## PbSe(100) (Fm-3m)/Ca4Al6O13(100) (I-43m) interface
r2SCAN+rVV10 results
work of separation per unit area: 0.700 J m-2
minimum interfacial distance: 2.35 Å
dipole potential step across the interface: 1.03 eV

## Al(110) (Fm-3m)/CaCd2P2(10-11) (P-3m1) interface, coincidence cell 3
r2SCAN+rVV10 results
remark: this method failed a lab check: work of separation
work of separation per unit area: 0.911 J m-2

## AgInSe2(110) (I-42d)/Ga4GeO8(001) (C2/m) interface
r2SCAN+rVV10 results
work of separation per unit area: 0.890 J m-2
minimum interfacial distance: 2.14 Å
dipole potential step across the interface: -0.623 eV

## AlN(10-10) (P63mc)/ScTaO4(110) (P2/c) interface, coincidence cell 2
r2SCAN+rVV10 results
work of separation per unit area: 2.36 J m-2
minimum interfacial distance: 1.78 Å
dipole potential step across the interface: -0.128 eV

## Na2S(111) (Fm-3m)/Si(110) (Fd-3m) interface, coincidence cell 4
r2SCAN+rVV10 results
work of separation per unit area: 0.288 J m-2
minimum interfacial distance: 2.95 Å
dipole potential step across the interface: -1.30 eV

## Ag2BaGeS4(100) (I-42m)/NaTmS2(0001) (R-3m) interface
r2SCAN+rVV10 results
work of separation per unit area: 0.299 J m-2
minimum interfacial distance: 2.91 Å
dipole potential step across the interface: 1.19 eV

## bilayer of SnBi2S4
r2SCAN+rVV10 results
remark: this method failed a lab check: work of separation
separation energy per unit area: 0.281 J m-2

## Si2N2O(110) (Cmc21)/SrO2(001) (I4/mmm) interface
r2SCAN+rVV10 results
work of separation per unit area: 1.67 J m-2
minimum interfacial distance: 1.75 Å
dipole potential step across the interface: 2.42 eV

## ScPtSb(100) (F-43m)/KCl(100) (Fm-3m) interface
r2SCAN+rVV10 results
work of separation per unit area: 0.550 J m-2
minimum interfacial distance: 3.02 Å
dipole potential step across the interface: 2.27 eV

## TiN(100) (Fm-3m)/ZnS(110) (F-43m) interface
r2SCAN+rVV10 results
remark: this method failed a lab check: work of separation
work of separation per unit area: 0.616 J m-2

## AgBr(100) (Fm-3m)/CaSnO3(0001) (R-3) interface, coincidence cell 2
r2SCAN+rVV10 results
work of separation per unit area: 0.710 J m-2
minimum interfacial distance: 2.30 Å
dipole potential step across the interface: 2.14 eV

## Cs2O(0001) (R-3m)/TiO2(100) (P42/mnm) interface
r2SCAN+rVV10 results
work of separation per unit area: 0.587 J m-2
minimum interfacial distance: 2.98 Å
dipole potential step across the interface: -3.60 eV

## Hf2Si(101) (I4/mcm)/CrO2(110) (P42/mnm) interface
r2SCAN+rVV10 results
work of separation per unit area: 5.02 J m-2
minimum interfacial distance: 1.70 Å
contact potential across the interface: -2.51 eV

## TiC(100) (Fm-3m)/BiSe2(10-1) (C2/m) interface
r2SCAN+rVV10 results
remark: this method failed a lab check: work of separation
work of separation per unit area: 1.03 J m-2

## MoO3(100) (Pnma)/TmN(100) (Fm-3m) interface
r2SCAN+rVV10 results
work of separation per unit area: 1.11 J m-2
minimum interfacial distance: 2.32 Å
dipole potential step across the interface: 3.32 eV

## Ta3S2(010) (Aem2)/SiTe2(01-11) (P-3m1) interface
r2SCAN+rVV10 results
work of separation per unit area: 0.348 J m-2
minimum interfacial distance: 2.70 Å
contact potential across the interface: 0.328 eV

## BiCuS2(001) (Pnma)/InTaO4(11-1) (P2/c) interface
r2SCAN+rVV10 results
work of separation per unit area: 0.738 J m-2
minimum interfacial distance: 2.03 Å
dipole potential step across the interface: -0.187 eV

## Sn(100)–Sn-terminated SrSnO3(010) (orthorhombic perovskite type) interface
r2SCAN+rVV10 results
remark: this method failed a lab check: a work of adhesion's change between two substrates
interface separation energy: 1.03 J m-2
work of adhesion Wad (at most 2γ_metal): 1.03 J m-2
contact angle θ: 42.2 deg

## Au(110) (Fm-3m)/ZrMo2O8(001) (C2/c) interface, coincidence cell 2
r2SCAN+rVV10 results
remark: this method failed a lab check: work of separation
work of separation per unit area: 0.521 J m-2

## Im-3m Nb(100) on Pm-3m VIr3(100), fit 4
r2SCAN+rVV10 results
work of separation per unit area: 5.22 J m-2
minimum interfacial distance: 2.47 Å
contact potential across the interface: -1.60 eV

## Li(110) (Im-3m)/Ti5Si3(10-10) (P63/mcm) interface, coincidence cell 2
r2SCAN+rVV10 results
work of separation per unit area: 1.92 J m-2
minimum interfacial distance: 2.56 Å
contact potential across the interface: -1.32 eV

## Sn(100)–LiF(001) (rock salt type) interface
r2SCAN+rVV10 results
remark: this method failed a lab check: a work of adhesion's change between two substrates
interface separation energy: 0.290 J m-2
work of adhesion Wad (at most 2γ_metal): 0.285 J m-2
contact angle θ: 121 deg

## VB2(10-11) (P6/mmm)/SrTl(110) (Pm-3m) interface
r2SCAN+rVV10 results
work of separation per unit area: 1.84 J m-2
minimum interfacial distance: 2.64 Å
contact potential across the interface: 1.58 eV

## Ta2Se3(10-1) (P21/m)/Ba2ZnN2(101) (I4/mmm) interface
r2SCAN+rVV10 results
remark: this method failed a lab check: work of separation
work of separation per unit area: 0.607 J m-2